formula	space group	system	theory	remark	highest optical phonon frequency at Γ [cm^-1]
Br3 Cs1 Mg1	P6<sub>3</sub>/mmc	in the CsMgI<sub>3</sub> lattice	PBEsol	without LO-TO splitting	283
Al3 Ni1 Y3 Zn2	P-62m	-	PBEsol	without LO-TO splitting	303